With r²SCAN on r²SCAN+rVV10 geometries, we obtain for a surface Ru atom (bonded to 9 Ru, and to Si of the adsorbate; level with the adsorbate-free surface's top heavy atom) beside the adsorbed product of the step SiMe3(NMe2) → SiMe3* + NMe2* on clean (0001) surface of ruthenium (coverage 0.99 per nm²) (remark: the product may have lower forms) a Bader charge of Ru (ground state) of -0.25 e and a Bader charge of Ru (with the core hole, counting its charge) of -0.52 e.